interstitial O near the a-Al₂O₃/a-InGaZnO₄ interface, interface 2, 6.0 Å deep in a-InGaZnO₄, charge +2 bonded to 2 O, charge -2 bonded to 1 Ga + 3 In + 1 Zn | HSE06 (remark: one site in one model; a metastable level; includes a wider rearrangement of the stack; not converged with the cell's size; this method missed its lab check; includes rebonding) | ΔQ (+2/+1): 17.4 amu^½ Å
Si-I, Ge–Se complex (GeSi–SeSi), μ_tot(q = +2) = 0 μB, μ_tot(q = +1) = 1 μB | HISS | ΔQ (+2/+1): 0.68 amu^½ Å | maximum atomic displacement between charge states +2 and +1: 0.06 angstrom
diamond-cubic Ge, In–In complex (InGe–InGe), μ_tot(q = 0) = 0 μB, μ_tot(q = -1) = 1 μB | HSE06 (remark: the pair isn't bound at some charges) | ΔQ (0/-1): 2.32 amu^½ Å | maximum atomic displacement between charge states 0 and -1: 0.11 angstrom
an O vacancy near the interface of SiO2 on 4H-SiC(1-100), 1.3 Å into the amorphous SiO2 from interface 1, at a site bonded to 2 Si | HSE06 (remark: one site in one model; one charge is only metastable; its rebonding leaves an atom further out short of a bond; not converged with the cell's size; this method missed its lab check; includes rebonding) | ΔQ (+2/0): 9.5 amu^½ Å
N replacing O near the interface of an amorphous Al₂O₃ layer on amorphous InGaZn₄O₇, interface 1, depth 0.3 Å into a-Al₂O₃, CN(Al) = 1, CN(Ga) = 1, CN(Zn) = 2 | HSE06 (remark: one site in one model; not converged with the cell's size; this method missed its lab check; includes rebonding) | ΔQ (+1/-1): 13.5 amu^½ Å
2H-AlN, Ta-on-Al substitution (TaAl), μ_tot(q = +1) = 1 μB, μ_tot(q = 0) = 2 μB | HISS | ΔQ (+1/0): 1.92 amu^½ Å | maximum atomic displacement between charge states +1 and 0: 0.12 angstrom
α-quartz SiO2 (P3221), C on O's site next to interstitial Cu, net spin 1 μB at charge 0 and 0 μB at charge -1, in a metastable form at charge -1 | HISS | ΔQ (0/-1): 2.08 amu^½ Å | maximum atomic displacement between charge states 0 and -1: 0.24 angstrom
beta-Ga2O3 (C2/m), N on O's site next to interstitial H, on the O site with 3 Ga neighbours at a mean 1.87 Å, net spin 1 μB at charge +1 and 0 μB at charge 0, in a metastable form at charge 0 | HSE06 (remark: one charge is never the lowest (negative U)) | ΔQ (+1/0): 2.00 amu^½ Å | maximum atomic displacement between charge states +1 and 0: 0.20 angstrom